DFT results

PBEsol gives Ti5Fe2GeC5 [P4/mmm] a compression modulus of 232 GPa.
r2SCAN gives ordered Zr0.5Ti0.5As [P63mc, no. 186] a compression modulus of 126 GPa.
r2SCAN predicts that Al2GaMnTi4 [Pmmm, no. 47] has a compression modulus of 110 GPa.
r2SCAN predicts that Cd3IrO6 [P-31c] has a compression modulus of 121 GPa.
r2SCAN gives La15Ge9O [P63mc, no. 186] a compression modulus of 54 GPa.
PBEsol gives Sn3Ni2Co2Zr3 [I-4m2, no. 119] a compression modulus of 146 GPa.
r2SCAN+U+rVV10 predicts that FeCsI3 [C2/c, no. 15] has a compression modulus of 16 GPa.
r2SCAN gives AlMn4Ti3 [P4/mmm, no. 123] a compression modulus of 52 GPa.
r2SCAN predicts that Mn3Nb4Ge [I4/mmm, no. 139] has a compression modulus of 144 GPa.
r2SCAN gives Ba5SrAuScHf2Ti2O18 [Imm2] a compression modulus of 163 GPa.
r2SCAN predicts that MoTi3N4 [Pm-3m, no. 221] has a compression modulus of 312 GPa.
r2SCAN predicts that Fe10LuGe2 [Immm, no. 71] has a compression modulus of 142 GPa.
r2SCAN predicts that PdNi3O4 [Cmmm, no. 65] has a compression modulus of 207 GPa.
r2SCAN predicts that ZnTc2W3Hf2 [P4/mmm, no. 123] has a compression modulus of 217 GPa.
r2SCAN+U predicts that WNbO4 [P2/c, no. 13] has a compression modulus of 211 GPa.
r2SCAN predicts that PtFeGe2 [Pmc21, no. 26] has a compression modulus of 135 GPa.